Simulation summary

BaTeS3 (space group No. 62), (001) surface, 11.0 Å film / PET-MAD-S 1.6 (machine-learned potential) / γ_surf 0.3 J/m²
YNiGe2 (space group No. 63), (100) surface, 6.1 Å film / DFT (LDA) (remark: doubtful: it includes the strain energy of another functional's geometry) / γ_surf 1.6 J/m²
W2Mo (space group Cmcm), (010) surface, 13.3 Å film / EAM (force field) / γ_surf 2.3 J/m²
MgIr2Zn6 (space group No. 166), (11-20) surface, 7.3 Å film / DFT-PBEsol / γ_surf 1.3 J/m²